{"formula": "amorphous In-Ga mixed oxide with a molar In-to-Ga ratio of 3:1", "case": "O atom (bonded to 4 In; 3.38 Å from the defect) at an O vacancy with one H 2.3 Å away (charge -1; as H on metal; the missing O was bonded to 3 In; the metals nearest to the vacant site are In at 1.3 Å, In at 2.0 Å, In at 2.5 Å, In at 3.7 Å and In at 3.8 Å)", "xc": "r2SCAN meta-GGA", "remark": "not checked against measurements; a learned potential made the glass; the structure isn't a minimum in HSE06; it may ionize in a larger cell; metals trap two of the electrons, and in HSE06 such forms are almost never as stable as charge +1; without the cell's charged background, about 0.2 eV higher per unit of positive charge; with the core hole its sign may differ", "initial-state contribution to the O 1s binding energy shift from the average over O atoms in the defect-free film [eV]": 0.15, "initial-state oxygen 1s core-electron binding energy minus that of the same atom without the defect [eV]": 0.00}
{"formula": "titanium nitride", "sg": "Fm-3m, No. 225", "case": "periodically ordered alloy containing 1 Co_Ti per 8 Ti lattice sites, neutral Ti7CoN8 cell of symmetry Fm-3m, in tension along [100], other stresses relaxed", "xc": "r2SCAN meta-GGA", "transverse strain along [010] at 15% tensile strain [%]": -2.3, "transverse strain along [010] at 17.5% tensile strain [%]": -2.6, "transverse strain along [010] at 20% tensile strain [%]": -2.9}
{"formula": "near-interfacial H_i defect in the SiO2-on-4H-SiC(11-20) structure", "case": "0.1 Å into the amorphous SiO2 from interface 1, bonded to 1 C at charge +1, bonded to 2 Si at charge -1, Fermi level at the VBM of 4H-SiC, against H2 molecules", "xc": "r2SCAN meta-GGA", "remark": "one site in one model; not checked against measurements", "E^f (q = +1) [eV]": 0.09, "E^f (q = 0) [eV]": 1.55}
{"formula": "carbon", "sg": "Fd-3m, No. 227", "case": "cadmium on a lattice site (Cd_C), charge -1, spin 1/2, about C3v symmetry, nucleus: C with 4 C at 1.52 to 1.55 Å, 5.38 Å from the atom with the most spin, mean of 3 alike", "xc": "PBEsol on HSE06 geometries", "remark": "a mean over unlike nuclei or directions", "A_iso(¹³C) [MHz]": 9.94, "anisotropic ¹³C HFC A_aniso (A∥ = A_iso + 2A_aniso) [MHz]": 1.40, "Voronoi spin population of the atom [electrons]": 0.011}
{"formula": "decomposition of surface-bound CO2 to surface-bound CO and O on Ir(211) already carrying 9.1 O adatoms per nm²", "case": "1.09 nm² of surface per periodic cell", "xc": "rev-vdW-DF2", "remark": "not checked against measurements; the layer rearranges into a higher form than its reference, and a lower one may exist; the layer has a lower arrangement that the search missed; the search may have missed a lower arrangement of the layer", "reaction energy E_rxn, non-interacting separate adsorbates [eV]": 0.40}
{"formula": "magnesium oxide", "sg": "Fm-3m, No. 225", "case": "complex formed by sodium incorporated on the magnesium sublattice and titanium incorporated on the magnesium sublattice (Na_Mg–Ti_Mg), Q = -1, S = 1, pseudo-C2v symmetry", "xc": "HSE06 hybrid DFT", "total spin population on the Mg atoms [electrons]": 0.06, "total spin population on the Na atoms [electrons]": 0.00, "total spin population on the O atoms [electrons]": 0.25, "total spin population on the Ti atoms [electrons]": 1.68}
{"formula": "SiO2(101) (α-cristobalite, 4.9 single silanols/nm²)", "case": "band of the bend of OH bonded to Si (mixed with the antisymmetric Al-O stretch of OH bonded to Al; the lower in wavenumber of 2 such; one mode per cell) at the reacting site before the step Al-O-H* + Hf(NMe2)4 → Al-O-Hf(NMe2)3* + HNMe2 (earlier: AlMe3 monomer binds at O-H and loses Me as CH4, then H2O replaces the grafted group's Me with OH, releasing CH4 (twice)), cell covering 1.6 square nanometres", "xc": "rev-vdW-DF2", "remark": "not checked against measurements; less sure, as it couples to atoms that were held", "surface-normal component of the infrared intensity per cell [km/mol]": 2.5}
{"formula": "amorphous Ga-Zn mixed oxide with a molar Ga-to-Zn ratio of 1:5", "case": "Zn atom (bonded to 4 O; 3.50 Å from the defect) at interstitial H (charge +1; as a hydroxyl; nearest metals Zn at 2.3 Å, Zn at 2.5 Å, Zn at 2.5 Å, Zn at 2.6 Å and Zn at 2.7 Å)", "xc": "r2SCAN meta-GGA", "remark": "such values missed their lab check; a learned potential made the glass", "⁶⁷Zn C_Q [MHz]": -21.4, "electric-field-gradient (EFG) asymmetry η": 0.87}
{"formula": "CH3CH2I on Rh(111) with 3.0 preadsorbed CH2CHCH2 per nm²", "case": "1.01 nm² of surface per periodic cell", "xc": "rev-vdW-DF2", "minimum adsorbate–surface I–Rh distance [Å]": 2.66, "C–H bond length in the adsorbate [Å]": 1.10, "intramolecular C–C bond length of the adsorbed species [Å]": 1.50, "C–I bond length in the adsorbate [Å]": 2.32}
{"formula": "ZnF2 (110) surface", "case": "reaction Zn* + NMe3(g) → Zn(NMe3)* at a top Zn atom (originally bonded to 5 F), simulation cell with a 1.65 nm² cross-section parallel to the surface", "xc": "ωB97M-V//r²SCAN+rVV10", "remark": "not checked against measurements", "reaction energy of the ligand's uptake [eV]": -1.71}
{"formula": "reaction ZrCp2Cl2* + Al(CH3)2* → ZrCp2Cl* + Al(CH3)2Cl* on Al-terminated D023-ZrAl3(110)", "xc": "r²SCAN+rVV10//rev-vdW-DF2", "remark": "the same calculation in rev-vdW-DF2 missed its lab check; only an estimate, as no saddle converged", "activation barrier with respect to the separately adsorbed reactants [eV]": 0.49}
{"formula": "Ni2Si", "sg": "Pnma", "case": "Zn migration by the vacancy mechanism, on Ni's site, paired with a vacancy of Ni, axes b < a < c, rich limits set by the pure elements or spontaneous vacancies, ignoring other compounds", "xc": "r2SCAN meta-GGA", "remark": "this method missed its lab check; diffusion in real samples may be far faster", "activation energy of diffusion with equilibrium vacancies, Ni-rich [eV]": 2.21, "activation energy of diffusion with equilibrium vacancies, Si-rich [eV]": 1.42}
{"formula": "tantalum", "sg": "Im-3m, No. 229", "case": "step kink (step edge ∥ [1-11]) on the (110) surface, 13-fold coordinated Ta site (neighbors within 3.41 Å) on vicinal (13 11 -4) with 9.6 Å wide terraces and a kink–kink distance of 9.5 Å, no reconstruction", "xc": "DFT (PBEsol)", "z − z_bulk (z along the outward normal of the vicinal surface) [Å]": 0.15, "average bond length change relative to bulk [%]": 0.0, "centroid of the occupied d-projected DOS with respect to EF [eV]": -1.76}
{"formula": "diffusion of the Ni vacancy along the (101) twin boundary in MnP-type NiSi", "xc": "RPBE", "remark": "not checked against measurements", "energy of the defect at the boundary minus that of the same defect in bulk NiSi [eV]": -0.09}
{"formula": "non-crystalline GeO2", "case": "reaction Ge-O + HBr → Ge-Br + H-O of one molecule with one Ge-O bond, representative scissile bond of 1.74 Å, attacked Ge center 4-fold coordinated by O, departing O 2-fold by Ge with a bond angle of 127°", "xc": "PBE0-D3(BJ) on r²SCAN+rVV10 geometries", "remark": "a learned potential made the glass; the attacked bond doesn't fully break", "calculated supercell band gap at Γ in the product state [eV]": 4.61}
{"formula": "non-crystalline ZnSnO3", "case": "reaction Zn-O + H2 → Zn-H + H-O of one molecule with one Zn-O bond, one representative bond (d = 2.06 Å), attacked Zn with 5 O neighbours, leaving O with 2 Sn and 2 Zn neighbours at 104°, 109°, 110° to the bond, no molecule present", "xc": "r²SCAN+rVV10", "remark": "a learned potential made the glass", "Bader atomic charge Q of the attacked zinc centre [e]": 1.31, "q_Bader(leaving O) [e]": -1.28}
{"formula": "anatase TiO2 (I41/amd) with Zr on 1.56% of the Ti sites (4.6×10²⁰ cm⁻³)", "case": "periodic array of neutral dopants, at the undoped r2SCAN lattice, no spin-orbit coupling", "xc": "r2SCAN meta-GGA", "remark": "not checked against measurements", "number of free carriers per dopant atom in the host bands": 0.00}
{"formula": "fluorinated monoclinic HfO2(-111), with 18.3 F per nm², after adding 6.1 HF per nm²", "case": "one impact of a neutral 50 eV Ar atom, incident along the normal, aimed at a point 0.1 Å from the highest Hf atom, on a line that passes 1.11 Å from F 1.6 Å above the top and 1.72 Å from F 1.2 Å above the top, slab at 0 K, depths below the host's highest atom, negative above it", "xc": "r²SCAN molecular dynamics", "remark": "the total energy wasn't well conserved; one trajectory, not a mean", "total kinetic energy of the slab atoms after 0.8 fs [eV]": 0.00, "total kinetic energy of the slab atoms after 5 fs [eV]": 0.00, "total kinetic energy of the slab atoms after 9.2 fs [eV]": 0.03, "total kinetic energy of the slab atoms after 13.6 fs [eV]": 1.10, "total kinetic energy of the slab atoms after 18.5 fs [eV]": 9.37, "total kinetic energy of the slab atoms after 25.2 fs [eV]": 20.13}
{"formula": "hydrogen interstitial (H_i) in a-In-Sn-Zn-O with In:Sn:Zn = 4:1:1", "case": "in the -1 charge state, where hydrogen bonds to zinc at 1.59 Å and indium at 2.11 and 2.33 Å and sits 2.29 Å from the nearest oxygen", "xc": "r2SCAN meta-GGA", "remark": "a learned potential made the glass; this method's wavenumbers just missed their lab check", "highest harmonic vibrational frequency of H [cm-1]": 1738, "Bader charge on H [e]": -0.43}
{"formula": "P vacancy near the pseudomorphic In0.5Ga0.5P/GaAs(001) interface", "case": "at a depth of 3.5 Å in the In0.5Ga0.5P from interface 1, with 2 Ga + 2 In as nearest neighbors", "xc": "HSE06 hybrid DFT", "remark": "one site in one model", "net spin magnetic moment in charge state -3 [Bohr magnetons]": 0.00, "shortest interatomic distance across the vacant site, Ga-In, for charge state q = -3 [Å]": 2.65}
{"formula": "β-Si3N4(0001) with surface densities of 6.0 nm⁻² for OH and 6.0 nm⁻² for NH", "case": "band of the bend of OH bonded to Si (one mode per cell) at the reacting site after the step O-H* + SiMe3(NMe2) → O-SiMe3* + HNMe2, cell covering 1.5 square nanometres", "xc": "r²SCAN+rVV10", "remark": "such values missed their lab check in r2SCAN+rVV10; the product may have lower forms", "harmonic frequency [cm-1]": 1018, "harmonic wavenumber ν̃ of the deuterated analogue (D instead of H) [cm-1]": 778}
{"formula": "wurtzite GaN", "sg": "P63mc", "case": "As on N's site next to Be on Ga's site, charge 0, spin 1/2, about Cs symmetry, nucleus: Be with 3 N at 1.73 Å and 1 As at 2.28 Å, part of the defect, 2.28 Å from the atom with the most spin", "xc": "r²SCAN on HSE06 geometries", "isotropic ⁹Be HFCC a_iso [MHz]": 3.69, "⁹Be anisotropic hyperfine parameter b (A∥ = a + 2b) [MHz]": -1.38, "⁹Be nuclear quadrupolar coupling constant CQ [MHz]": 1.51, "Voronoi spin population of the atom [electrons]": 0.067}
{"formula": "sapphire (alumina)", "case": "complex formed by calcium incorporated on the aluminum sublattice and chlorine incorporated on the oxygen sublattice (Ca_Al–Cl_O), charge 0, atom: Cl with 3 Al at 2.13 to 2.24 Å, 1 Ca at 2.49 Å and 5 O at 2.70 to 2.73 Å, part of the defect", "xc": "PBEsol ΔSCF on r²SCAN geometries", "remark": "such values missed their lab check, which had only other elements", "Cl 2p core-level binding energy shift relative to substitutional Cl on the O site in charge state +1 [eV]": -0.79}
{"formula": "gas-phase reaction RhClI2 + HI → RhI3 + HCl", "xc": "ωB97X-D3(BJ)", "remark": "a ground state's spin is unsure", "bond length r(Rh–Cl) (reactant 1, reacting bond) [Å]": 2.16, "Rh–Cl Mayer bond order in the first reactant (reacting bond)": 1.10, "Hirshfeld stockholder charge of the first reactant's rhodium atom [e]": 0.32}
{"formula": "the first transition state in the aqueous cleavage of the Ge-N bond of GeF3-NHGe(OH)3 (a cluster model of the oxidised surface of a nitride of Ge) by F⁻", "case": "3 further explicit waters, etchant at 1 mol/L, associative path; at this point: Ge-F forms", "xc": "ωB97M-V/SMD//B3LYP-D4", "Ge–N(leaving group) Wiberg bond index": 0.94, "net atomic charge of the germanium centre from intrinsic atomic orbitals [e]": 1.92, "IAO partial charge of the leaving nitrogen atom [e]": -1.10}
{"formula": "amorphous indium gallium zinc oxide with an atomic ratio of In:Ga:Zn = 3:1:2", "case": "In atom (neighbours O at 2.06, 2.06, 2.11, 2.22 and 2.25 Å; nearest metal Zn at 3.11 Å; 2.53 Å from the defect) at interstitial H (charge +1; as a hydroxyl; nearest metals Zn at 2.5 Å, In at 2.5 Å, In at 2.8 Å, In at 2.9 Å and Ga at 2.9 Å)", "xc": "r2SCAN meta-GGA", "remark": "not checked against measurements; a learned potential made the glass; without the cell's charged background, about 0.2 eV higher per unit of positive charge; with the core hole its sign may differ", "initial-state contribution to the In 1s binding energy shift from the average over In atoms in the defect-free film [eV]": 0.61, "initial-state indium 1s core-electron binding energy minus that of the same atom without the defect [eV]": 0.21}
{"formula": "ferroelectric LiTaO3", "sg": "R3c", "case": "interstitial Pd", "xc": "r²SCAN with HSE06 band edges", "remark": "a lower state may be missing; less sure for a partly filled d or f shell; an unsure finite-size correction; a charge may not be stable; the host's gap is unsure; the guest may have taken a host atom's site", "ε(+4/+3) − Ev [eV]": 2.42, "Ec − ε(+4/+3) [eV]": 3.02}
{"formula": "gas-phase reaction SiF4 + CH3C(O)OH → SiF3OC(CH3)(O) + HF", "xc": "r²SCAN-D4//ωB97X-D3(BJ)", "ΔH of reaction at 298 K [kJ/mol]": 52.8}
{"formula": "the reaction SiH2Cl2* → SiH2Cl* + Cl* on Si-terminated TaSi2(10-12) precovered with 17.7 Ta per nm²", "case": "1.53 nm² cell", "xc": "harmonic transition-state theory on r²SCAN+rVV10//rev-vdW-DF2", "remark": "the same calculation in rev-vdW-DF2 missed its lab check on clean surfaces' barriers; the surface itself rearranges; an adsorbed state may be short-lived; it may split as it lands; the layer has a lower arrangement that the search missed; further bonds break past the saddle", "log10(kf/s⁻¹) at 200 °C": 12.4, "log10(kf/s⁻¹) at 300 °C": 12.5, "log10(kf/s⁻¹) at 400 °C": 12.5}
{"formula": "polar orthorhombic (Pca21) Hf0.5Zr0.5O2 with Eu on 6.25% of the cation sites and compensating vacancies on 1.56% of the O sites", "case": "stress-free, one quasi-random Hf15Zr15Eu2O63 cell, uniform polarization reversal with the polar and spacer layers swapping roles", "xc": "DFT-LDA", "remark": "not checked against measurements", "switching barrier Eb [meV per formula unit]": 42.5, "E_reversed − E_initial (dopants fixed in place) [meV per formula unit]": 20.6, "switched charge density along c divided by two (Ps) [μC/cm²]": 50.7}
{"formula": "4H-silicon carbide", "case": "complex formed by oxygen incorporated on the carbon sublattice and a carbon vacancy (O_C–V_C), C(h) and C(k) sites, total magnetization 0 μ_B (q = +2) and 1 μ_B (q = +1)", "xc": "HISS", "remark": "such barriers missed their lab check, and real ones can be far lower", "Marcus barrier for electron capture in charge state +2 [eV]": 0.86, "classical h⁺ capture barrier (CCD curve crossing, q_initial = +1) [eV]": 0.55, "Marcus-theory energy barrier to hole capture, initial charge +1 [eV]": 0.38}
{"formula": "amorphous indium gallium zinc oxide with an atomic ratio of In:Ga:Zn = 1:3:6", "case": "O atom (bonded to 1 Ga and 3 Zn at 1.92 to 2.09 Å), quenched sample no. 7, free of defects", "xc": "r²SCAN with semicore states", "remark": "such values missed their lab check; a learned potential made the glass", "¹⁷O QCC (C_Q) [MHz]": 2.37}